First-principles data

According to hybrid DFT (HSE06), a (100)-oriented Hf2PdCu2 surface (space group P4/mbm) (3.4 Å thick film) (remark: doubtful: it includes the strain energy of another functional's geometry) has a surface energy of 1.79 J/m².
At the MACE-MPA-0 (machine-learned potential) level, a neutral La_In center in CaLaRh4In2 (space group P-6m2) (pure-element reservoirs, 32-atom supercell) shows a formation energy of -0.83 eV.
According to DFT (LDA), a Sb_Ge center in Cu2HgGeSe3Te (space group Cm) (1/4 substitution) has a density of states within about 0.4 eV of the Fermi level of 0.201 states/eV per atom.
At the GAM level, an Al_In center in CuAu-ordered CuInS2 (space group P-4m2) (1/8 substitution) (remark: doubtful: it includes the strain energy of another functional's geometry) shows a substitution energy of -0.20 eV.
According to DFT (r2SCAN), the (110) surface of NbNiAl2 (space group P4/mmm) (8.0 Å film) has a surface energy of 1.93 J/m².
At the DFT-PBEsol level, ScHfRhZn (space group P4mm) shows an elastic constant C13 of 101.7 GPa, an elastic constant C33 of 158.4 GPa, an elastic constant C44 of 61.03 GPa and a Poisson's ratio (Hill average) of 0.346.
At the DFT (r2SCAN) level, ordered Ba1.5Sr1.5LaIn4 (space group I4/mmm) shows a formation energy of -0.55 eV per atom.
At the PET-MAD-S 1.6 (machine-learned potential) level, ScCuAg4 (space group R3m) shows a volume of 17.4 Å³ per atom.
According to PET-MAD-S 1.6+D3(BJ) (machine-learned potential), Mg2NbAs3 (space group Cmc2_1) has a volume of 23.5 Å³ per atom.
At the DFT-PBEsol level, BaLaAu4 (space group I-4m2) shows a volume of 25.9 Å³ per atom.
At the WC level, V2MoIr (space group Fm-3m) shows a density of states within about 0.4 eV of the Fermi level of 1.170 states/eV per atom.
At the DFT (r2SCAN) level, CoNi2Pt2Pd (space group I-4m2) shows a density of 14.21 g/cm³, a mean distance to the nearest neighbour of 2.598 Å, a lattice constant a of 3.723 Å, a lattice constant c of 22.70 Å, a mean distance from Pt to its 12 nearest neighbours of 2.650 Å and a mean distance from Ni to its 12 nearest neighbours of 2.650 Å.